At the rev-vdW-DF2//r²SCAN+rVV10 level, the reaction Ge-O-H* + Ti(OMe)4 → Ge-O-Ti(OMe)3* + MeOH (next cycle's ligand exchange; following O-H* + GeCl4 → O-GeCl3* + HCl and then O-GeCl3* + H2O → O-GeCl2(OH)* + HCl and then O-GeCl2(OH)* + H2O → O-GeCl(OH)2* + HCl and then O-GeCl(OH)2* + H2O → O-Ge(OH)3* + HCl; the grafted Ge is bonded to one O of the surface) on α-cristobalite SiO₂(101) with a single-silanol density of 4.9 nm⁻² (periodic cell with a 1.63 nm² cross section) (remark: r2SCAN+rVV10 missed its lab check on barriers) shows an activation barrier (from the adsorbed state) of 0.52 eV, a transition-state energy (relative to the separated reactants) of -0.81 eV, a reverse barrier (from the adsorbed products) of 0.46 eV and an overall barrier (largest rise from any state to a later one, desorption included) of 0.69 eV.